Computed values

DFT (PBEsol) predicts that a neutral sulfur vacancy (VS) in Zr4P3S in R-3m, #166 (32 atoms/cell) has a DOS within ~0.4 eV of EF of 0.479 states/eV per atom.
r2SCAN meta-GGA predicts that In2Al2P3Sb in R3m, #160 has a DOS within ~0.4 eV of EF of 0.065 states/eV per atom.